At the r²SCAN level, orthorhombic Ag6CuPt7 in Amm2, No. 38 shows an energy relative to the composition-weighted average of Ag3Cu4 and Ag3Pt4 in their I4/mmm forms of -44.30 meV/atom.